Compound  Symmetry  System  Theory  Density of states within about 0.2 eV of the Fermi level [states/eV per atom]
SrPtIn4  Cmcm  (110) surface, 13.2 Å film  BEEF-vdW  0.446
CaYCu₂Ga₄  Amm2, no. 38  -  vdW-DF3-opt1  0.323